Computed values

Sb2Se2Te [R3m, rhombohedral], sheet, thickness of 2 layers by HSE06@PBE (remark: doubtful) -> electron affinity 4.0 eV
Hf3ZrSSe7 [Cm], sheet, 1 layer by HSE06@PBE -> electron affinity 4.7 eV
Hg2SeTe [P3m1, trigonal], (11-20) surface plane, 6.7-Å-thick slab by HSE06 -> electron affinity 4.0 eV
InGaPSb [R3m, rhombohedral], (11-20) surface plane, 6.4-Å-thick slab by r²SCAN+SOC -> electron affinity 4.7 eV
SnAsSe3 [R-3, rhombohedral], sheet, thickness of 2 layers by HSE06@PBE -> electron affinity 4.6 eV
Sn3V2O8 [C2, monoclinic], sheet, 1-layer slab by rev-vdW-DF2 -> electron affinity 3.6 eV
TiPBr [P3m1, trigonal], sheet, 1-layer slab by r²SCAN+D3(BJ)-ATM (remark: doubtful) -> electron affinity 4.2 eV
CrPtTe4 [P-3m1, trigonal], (10-10) surface plane, 3.4-Å-thick slab by PBEsol -> electron affinity 4.4 eV
LaTiTaO6 [P312, trigonal], (11-20) surface plane, 7.9-Å-thick slab by PBE -> electron affinity 3.8 eV
Sb2Te3 [Pnma, orthorhombic], sheet, 1-layer slab by HSE06@PBE -> electron affinity 3.8 eV
tolbachite (CuCl2), sheet, thickness of 3 layers by r²SCAN+D3(BJ) -> electron affinity 6.4 eV
CdHgSeTe [P3m1, trigonal], (11-20) surface plane, 9.1-Å-thick slab by r2SCAN -> electron affinity 4.4 eV